Calculations on the (100) surface of Ni4Au3 (I4/mmm) (6.9 Å film) with vdW-DF2 yield an E_vac − EF of 4.71 eV. Calculations on the (001) surface plane of Sc4TiO4Se4 (C2/m, no. 12) (16.2 Å film) with DFT-PBEsol yield a surface energy of 0.82 J/m2. With DFT-r2SCAN, we obtain for the (10-10) surface plane of lithium barium magnesium silicide Li2BaMg2Si2 (R-3m, no. 166) (5.2 Å film) (remark: doubtful: it includes the strain energy of another functional's geometry) a surface energy of 0.97 J/m2. Calculations on the (110) surface of ScZrRuGa (P4mm) (9.2 Å film) with DFT-r2SCAN yield an E_vac − EF of 4.17 eV. With DFT-r2SCAN, we obtain for a neutral O interstitial in Mg3ZnGa4 (P-1) (32-atom cell, from the pure elements) an E_form of -4.17 eV. With MACE-MPA-0 (machine-learned potential), we obtain for Ca2Ti2SO5 (Fmm2) a VRH shear modulus G of 45.93 GPa, a Hill Young's modulus EH of 118.0 GPa, a maximum zone-centre vibrational frequency of the computational cell of 762.4 1/cm, a Hill-averaged Poisson ratio of 0.284, a longitudinal wave velocity of the polycrystalline aggregate of 6.778 km s⁻¹ and a polycrystalline transverse sound velocity of 3.722 km s⁻¹. Calculations on a neutral Au-on-Sn antisite in intermetallic Ca3Au9Sn2 (C2/m, no. 12) (28-atom cell, from the pure elements) with PET-OMat-S (machine-learned potential) yield an E_form of 0.26 eV. Calculations on the sodium manganese chloride NaMnCl3 (R-3, no. 148) with HSE12s yield a net magnetization of 1.00 Bohr magnetons per atom.